First-principles data

formula, system, method, remark, Bader effective charge of carbon in the ground state [e], "Q_Bader of C (final state, incl. core-hole charge) [e]", adsorbate Bader electron gain in the core-hole state (overstates charge transfer), CLS_max − CLS_min for C 1s over like atoms (initial state) [eV]
α-cristobalite SiO₂(101) surface with 4.9 single silanol groups per nm², "C atom (in C10H31N5Ta; bonded to 3 H and N; one of 10 alike) of reacted Ta(NMe2)5 (turned into C10H31N5Ta (with H from the slab, on O)), 0.61 nm⁻² coverage", r2SCAN on r2SCAN+rVV10 geometries, other products may be lower, 0.35, -0.75, 0.10, 0.37